CsTlClI [P4mm, no. 99], (1 1 0) slab, t_film = 10.3 Å; DFT (r2SCAN); mean nearest-neighbour distance 3.184 angstrom; film thickness measured between the outermost atomic centers 6.965 angstrom; minimum distance between any two atoms 2.861 angstrom
zirconium disilicide [Fddd, no. 70], (1 1 0) slab, t_film = 11.0 Å; DFT-PBE; mean nearest-neighbour distance 2.567 angstrom; film thickness measured between the outermost atomic centers 10.02 angstrom; minimum distance between any two atoms 2.411 angstrom
Ba2LaTaO6 [C2/m], (010) surface, 12.3 Å film; DFT-PBE; mean nearest-neighbour distance 2.174 angstrom; film thickness measured between the outermost atomic centers 11.46 angstrom; minimum distance between any two atoms 1.871 angstrom
rock-salt lanthanum antimonide, (1 1 0) slab, t_film = 9.1 Å; DFT-PBEsol; mean nearest-neighbour distance 3.134 angstrom; film thickness measured between the outermost atomic centers 6.882 angstrom; minimum distance between any two atoms 3.100 angstrom
Al5P3As2 [R3m, no. 160], (11-20) slab, t_film = 7.9 Å; DFT-PBEsol; mean nearest-neighbour distance 2.367 angstrom; film thickness measured between the outermost atomic centers 6.600 angstrom; minimum distance between any two atoms 2.325 angstrom
hcp aluminum [P63/mmc, no. 194], (11-20) slab, t_film = 7.1 Å; DFT-PBE; mean nearest-neighbour distance 2.809 angstrom; film thickness measured between the outermost atomic centers 5.642 angstrom; minimum distance between any two atoms 2.806 angstrom
WMoGe2 [P-3m1, no. 164], (10-10) slab, t_film = 8.2 Å; DFT-PBEsol; mean nearest-neighbour distance 2.500 angstrom; film thickness measured between the outermost atomic centers 7.222 angstrom; minimum distance between any two atoms 2.457 angstrom
Sc2InAl3N6 [P31m, no. 157], (10-10) slab, t_film = 14.8 Å; DFT-PBEsol; mean nearest-neighbour distance 1.923 angstrom; film thickness measured between the outermost atomic centers 13.48 angstrom; minimum distance between any two atoms 1.814 angstrom
Bi4Te2Se [R-3m, no. 166], (11-20) slab, t_film = 6.6 Å; DFT-PBEsol; mean nearest-neighbour distance 2.950 angstrom; film thickness measured between the outermost atomic centers 4.558 angstrom; minimum distance between any two atoms 2.855 angstrom
Ni2GeSi [P21/m, no. 11], (0 0 1) slab, t_film = 17.0 Å; DFT-PBEsol; mean nearest-neighbour distance 2.288 angstrom; film thickness measured between the outermost atomic centers 15.89 angstrom; minimum distance between any two atoms 2.250 angstrom
NbSn2 [Fddd, no. 70], (0 1 0) slab, t_film = 9.8 Å; DFT-PBEsol; mean nearest-neighbour distance 2.797 angstrom; film thickness measured between the outermost atomic centers 8.342 angstrom; minimum distance between any two atoms 2.668 angstrom
niobium monoboride, film, in (001) orientation,, t ≈ 8 Å, outermost Nb atoms replaced with V; DFT-PBE; mean nearest-neighbour distance 2.033 angstrom; out-of-plane distance between the outermost atoms 6.059 angstrom; nearest-neighbour distance from a substitution site to the rest of the slab 2.224 angstrom